DD-r2SCANH with spin-orbit coupling predicts that beta-niobium oxynitride has an offset of the lowest direct gap above the band gap computed with DD-r²SCANH of 0.14 eV. r2SCAN+rVV10 predicts that Cs2PdBr6 (space group P-3m1) has a V/N of 33.0 Å3/atom. DFT-r2SCAN predicts that hexagonal CuIr₄Re₃ (space group P6̄m2) has a formation energy of -0.15 eV per atom. r2SCAN+rVV10 predicts that monoclinic H₃O₇UV (space group P2₁/c) has a theoretical min. direct gap of 2.42 eV. r2SCAN+rVV10, at 0 K, by one route gives orthorhombic SnCdF₄ (space group Aem2) a spontaneous polarisation of 43.9 μC/cm2. DFT-r2SCAN predicts that K3BF6 (space group Fm-3m) has a total (electronic + ionic) dielectric constant of 11.9. In experiments on LiBF4 (orthorhombic), the density is 1.967 g/cm³. DFT-r2SCAN gives orthorhombic lithium tetrafluoroborate (space group Pmn2₁) a theoretical density of 2.66 g/cm³ and a cohesive energy (E_coh) of 5.05 eV per atom. DFT-r2SCAN gives tetragonal SnAg₂Li (space group P4/mmm) a theoretical density of 7.78 g/cm³, a cohesive energy (E_coh) of 2.79 eV per atom and a density of states at the Fermi level of 0.301 per eV per atom. strained cells' stresses (r2SCAN) predicts that trigonal Al₂InLa₃H₁₈ (space group P3̄) (temperature: 300, bands: hse06, carriers: holes, doping: 19) has a longitudinal elastic stiffness given to AMSET of 116 GPa. DFT-r2SCAN gives monoclinic CuPd₂Rb₃Te₂ (space group C2/m) a V/N of 30.1 Å3/atom. r2SCAN, static, by perturbation theory gives monoclinic Ca₆La₆O₂₇B₈ (space group Cm) a powder-averaged static SHG coefficient of 1.77 pm/V and a maximum static SHG coefficient for parallel polarizations of 2.62 pm/V. DFT-r2SCAN predicts that tetragonal BaGe₂As₂ (space group P4₂mc) has a total (electronic + ionic) dielectric constant of 19.9. r2SCAN+rVV10 gives rhombohedral HgNa₄P₂ (space group R3̄m) a formation energy of -0.45 eV per atom. DFT-r2SCAN gives BaSr2 (space group Immm) a net magnetic moment μ of 0.00 μB per atom. Measurements on FeP2 (Pnnm) find a band gap of 0.4 eV (C18). DFT-HSE06 gives marcasite-type FeP2 (space group Pnnm) a theoretical band-gap energy of 1.57 eV. DFT-r2SCAN predicts that scheelite hafnium germanate has a maximum eigenvalue of the hole effective-mass tensor of 29.24 m₀, an energy separation to the next band at the valence band maximum of 0.00 eV, a minimum energy separation to the next conduction band for states near the CBM of 0.63 eV and a closest approach in energy of the top valence band to the next lower band around the VBM of 0.00 eV. rev-vdW-DF2 predicts that Th2SiI2 (space group P-3m1) has a V/N of 34.2 Å3/atom. DFT-r2SCAN predicts that cubic PtMgLiSb (space group F4̄3m) has a plasma energy ħω_p (r2SCAN) of 2.41 eV, an electrical resistivity due to phonon scattering at 77 K, calculated with Ziman's formula and the r2SCAN functional of 8.16 μΩ·cm, a phonon-limited temperature coefficient of resistivity α (300 K) of 0.35 % per K, a r2SCAN Drude scattering time τ at 300 K of 20.0 fs, a ratio of the largest to the smallest principal resistivity calculated with r2SCAN of 1 and a r2SCAN electron-phonon resistivity at 300 K in the lowest-resistivity direction of 41.93 μΩ·cm. DFT-r2SCAN gives tetragonal Mg₃Sb (space group I4/mmm) a theoretical density of 3.57 g/cm³, an energy relative to the most stable decomposition products of 154 meV per atom and a density of states at the Fermi level of 0.35 per eV per atom. DFT-r2SCAN gives Cd6Ti6TeO20 (space group P1) a formation energy of -2.37 eV per atom. r2SCAN+rVV10 gives hexagonal CuLaP (space group P6₃/mmc) a theoretical band-gap energy of 0.00 eV. r2SCAN+rVV10 predicts that tetragonal Bi₄PbHg₃Li₂ (space group P4mm) has a net magnetic moment μ of 0.00 μB per atom. DFT-HSE06 predicts that trigonal SrKCl₃ (space group P3m1) has a V/N of 31.3 Å3/atom. r2SCAN+rVV10 gives Li2ZrF6 (space group P-31m) a theoretical density of 3.75 g/cm³, an energy relative to the most stable decomposition products of 7 meV per atom and a cohesive energy (E_coh) of 5.34 eV per atom.